BiBr3 (bismuth(III) bromide) in C2/m, freestanding sheet, 1-layer by DFT-LDA => calculated lowest direct band-gap energy E_dir 3.004 eV